DFT results

crystal & system & theory & remark & BE(Ir 4f7/2) relative to the Fermi edge with single-line experimental calibration [eV] & Ir 4f7/2 binding energy shift relative to the substrate peak [eV] & initial-state part of BE(Ir 4f7/2) − BE(substrate Ir 4f7/2) [eV] & screening component of the substrate-referenced iridium 4f7/2 binding-energy shift [eV] \\
\hline
0.25 ML O(fcc)/Ir(111)-(2×2) & surface Ir atom (bonded to 9 Ir, and to Cl of the adsorbate; 1.2 Å below the adsorbate-free surface's top heavy atom; one of 2 alike) beside intact adsorbed TiCl4, adsorbed at a surface density of 0.98 × 10¹⁴ per cm² & r2SCAN ΔSCF on r2SCAN+rVV10 geometries & its lab check passed, but had no case like this & 60.49 & -0.32 & -0.38 & 0.06 \\